Calculated properties

tin adatom on copper (100)
functional: transition-state theory on r2SCAN+rVV10
remark: this method missed its lab check on barriers
hopping rate per path in the easiest direction at 25 °C: 8800 s⁻¹
hopping rate per path in the easiest direction at 100 °C: 430000 s⁻¹
hopping rate per path in the easiest direction at 250 °C: 3.7e+07 s⁻¹
hopping rate per path in the easiest direction at 400 °C: 4.4e+08 s⁻¹

a single Hf adatom on TiN(111), with a full layer of NH in the places of the next N
functional: transition-state theory on r2SCAN+rVV10
remark: this method missed its lab check on barriers; the adatom is metastable, as it's lower once it enters or rearranges the surface; it has partly or wholly broken a bond of the surface; an idealized termination
hopping rate per path in the easiest direction at 25 °C: 2.7e-14 s⁻¹
hopping rate per path in the easiest direction at 100 °C: 5.2e-09 s⁻¹
hopping rate per path in the easiest direction at 250 °C: 0.0054 s⁻¹
hopping rate per path in the easiest direction at 400 °C: 12 s⁻¹

single titanium adatom on molybdenum (110) subjected to 1.5% in-plane biaxial compression
functional: transition-state theory on RPBE with r2SCAN+rVV10's prefactor
remark: not checked against measurements
hopping rate per path in the easiest direction at 25 °C: 1e+07 s⁻¹
hopping rate per path in the easiest direction at 100 °C: 1.3e+08 s⁻¹
hopping rate per path in the easiest direction at 250 °C: 2.4e+09 s⁻¹
hopping rate per path in the easiest direction at 400 °C: 1.2e+10 s⁻¹

single Mo atom adsorbed on the Ag(111) surface at a biaxial tensile strain of 3%
functional: transition-state theory on RPBE with r2SCAN+rVV10's prefactor
remark: not checked against measurements; only a scale, as the barrier is under 3 kT
hopping rate per path in the easiest direction at 25 °C: 4.6e+11 s⁻¹
hopping rate per path in the easiest direction at 100 °C: 5.6e+11 s⁻¹
hopping rate per path in the easiest direction at 250 °C: 7e+11 s⁻¹
hopping rate per path in the easiest direction at 400 °C: 7.9e+11 s⁻¹

vanadium adatom on rhodium (111)
functional: transition-state theory on PBEsol
remark: the same calculation in r2SCAN+rVV10 missed its lab check on barriers
hopping rate per path in the easiest direction at 25 °C: 540000 s⁻¹
hopping rate per path in the easiest direction at 100 °C: 1.3e+07 s⁻¹
hopping rate per path in the easiest direction at 250 °C: 4.7e+08 s⁻¹
hopping rate per path in the easiest direction at 400 °C: 3.5e+09 s⁻¹

single Cu atom adsorbed on the Pt(111) surface at a biaxial tensile strain of 3%
functional: transition-state theory on PBEsol
remark: not checked against measurements
hopping rate per path in the easiest direction at 25 °C: 9.2e+08 s⁻¹
hopping rate per path in the easiest direction at 100 °C: 4.6e+09 s⁻¹
hopping rate per path in the easiest direction at 250 °C: 2.8e+10 s⁻¹
hopping rate per path in the easiest direction at 400 °C: 7.8e+10 s⁻¹

antimony adatom on iridium (111)
functional: transition-state theory on PBEsol with r2SCAN+rVV10's prefactor
remark: the same calculation in r2SCAN+rVV10 missed its lab check on barriers
hopping rate per path in the easiest direction at 25 °C: 1.8e+07 s⁻¹
hopping rate per path in the easiest direction at 100 °C: 1.9e+08 s⁻¹
hopping rate per path in the easiest direction at 250 °C: 2.8e+09 s⁻¹
hopping rate per path in the easiest direction at 400 °C: 1.2e+10 s⁻¹

a single Ag adatom on Ru(0001) under 1.5% of biaxial tension
functional: transition-state theory on r2SCAN+rVV10
remark: not checked against measurements; the program warned about an electronic state; only a scale, as the barrier is under 3 kT
hopping rate per path in the easiest direction at 25 °C: 6.3e+10 s⁻¹
hopping rate per path in the easiest direction at 100 °C: 1.1e+11 s⁻¹
hopping rate per path in the easiest direction at 250 °C: 2.2e+11 s⁻¹
hopping rate per path in the easiest direction at 400 °C: 3.2e+11 s⁻¹

single Pt atom adsorbed on the Ni(111) surface at a biaxial tensile strain of 1.5%
functional: transition-state theory on RPBE
remark: not checked against measurements; the adatom is metastable, as it's lower once it enters or rearranges the surface
hopping rate per path in the easiest direction at 25 °C: 5.8e+10 s⁻¹

cobalt adatom on zinc (0001)
functional: transition-state theory on RPBE with r2SCAN+rVV10's prefactor
remark: the same calculation in r2SCAN+rVV10 missed its lab check on barriers; the adatom is metastable, as it's lower once it enters or rearranges the surface; functionals disagree on its spin
hopping rate per path in the easiest direction at 25 °C: 8.8e+07 s⁻¹
hopping rate per path in the easiest direction at 100 °C: 7.3e+08 s⁻¹
hopping rate per path in the easiest direction at 250 °C: 8.1e+09 s⁻¹
hopping rate per path in the easiest direction at 400 °C: 3.1e+10 s⁻¹

tin adatom on titanium (0001)
functional: transition-state theory on RPBE with PBEsol's prefactor
remark: the same calculation in r2SCAN+rVV10 missed its lab check on barriers; only a scale, as the barrier is under 3 kT
hopping rate per path in the easiest direction at 25 °C: 5.2e+11 s⁻¹
hopping rate per path in the easiest direction at 100 °C: 6.7e+11 s⁻¹
hopping rate per path in the easiest direction at 250 °C: 8.9e+11 s⁻¹
hopping rate per path in the easiest direction at 400 °C: 1e+12 s⁻¹